compound & space group & case & theory & remark & ²⁹Si HFC A_xx (principal value of smallest magnitude) [MHz] & intermediate-magnitude principal value of the ²⁹Si hyperfine tensor [MHz] & ²⁹Si principal hyperfine coupling constant of largest magnitude [MHz] \\
\hline
4H-SiC & - & F at the C position next to vanadium at the Si position, 4H polytype, charge +1, spin 3/2, on the hexagonal site of C and the quasi-cubic site of Si, about C1 symmetry, nucleus: Si with 4 C at 1.86 to 1.89 Å, 3.12 Å from the atom with the most spin & HSE06 & this charge is never the stable one; a state with opposed spins is lower; the ground state is unsure; the isotropic part lacks core polarization & -11.5 & -11.5 & -13.3 \\
β-Si3N4 & - & Ge_Si–Hf_Si complex, charge -1, spin 1/2, about C1 symmetry, nucleus: Si with 4 N at 1.68 to 1.78 Å, 2.89 Å from the atom with the most spin, the higher in isotropic coupling's size of 2 such & HSE06 & this charge is never the stable one; the isotropic part lacks core polarization & 8.38 & 8.69 & -11.7 \\
zinc-blende Si0.5Ge0.5 & F-43m & Mn_Si, an ordered alloy, charge +1, spin 1, about Td symmetry, nucleus: Si with 4 Ge at 2.40 Å, 6.8 Å from the atom with the most spin, mean of 12 alike & HSE06 & may be spin-contaminated; the isotropic part lacks core polarization & -1.02 & -1.51 & -1.56 \\
diamond cubic Si & Fd-3m & Se on Si's site next to Zn on Si's site, charge +1, spin 1/2, about Cs symmetry, nucleus: Si with 4 Si at 2.35 to 2.36 Å, 3.8 Å from the atom with the most spin, mean of 2 alike, the lower in isotropic coupling's size of 2 such & HSE06 & probably depends on the cell's size; the isotropic part lacks core polarization & -1.08 & -1.14 & -8.48 \\
α-quartz SiO2 & P3221 & Ge on Si's site next to Hf on Si's site, charge -1, spin 1/2, about C1 symmetry, nucleus: Si with 4 O at 1.59 to 1.64 Å, 3.08 Å from the atom with the most spin & HSE06 & a lower, rearranged state exists; the isotropic part lacks core polarization & -15.8 & -16.2 & -22.6 \\